Computed values

tetragonal SnCSi6 (P-42m), Cu_{i}^{×} defect, simulation box of 32 atoms by r2SCAN → calculated ε(lowest unoccupied) − ε(highest occupied) 0.000 eV
rhombohedral ordered InP0.75As0.25 (R3m), Ge_{As} defect, 1-in-4 replacement by LDA (remark: doubtful: the moment doesn't fit the electron count, so bands are partly filled on this k-mesh) → calculated ε(lowest unoccupied) − ε(highest occupied) 0.000 eV